DFT results

r2SCAN+rVV10 predicts that a Pbcn Hf0.5Zr0.5O2 (111) slab in vacuum (5 cation layers) (indexed on a 4.9 × 5.7 × 5.2 Å cell, Hf and Zr in alternate planes, with 4 H2O taken up on each face per 48 Å² cell) (remark: not checked against measurements; some molecules are loosely bound and turn easily; sensitive to the arrangement of H; the k-mesh can miss a band edge) has a surface ionization potential on the side where the vacuum level lies higher of 7.32 eV, an IP (surface with the lower vacuum level) of 6.57 eV, an electron affinity (EA) at the higher-vacuum-level face of 2.22 eV, an electron affinity χ at the face with the lower vacuum level of 1.47 eV and a calculated energy gap (counting any surface states) of 5.10 eV.
one-shot HSE06 on r2SCAN+rVV10 orbitals and geometries gives a free-standing (011) slab of monoclinic (P21/c) HfO2 with 8 cation layers (at +3% biaxial strain, bare) (remark: this method missed its lab check; the k-mesh can miss a band edge) an ionization energy from the bulk VBM averaged over both surfaces of 6.99 eV.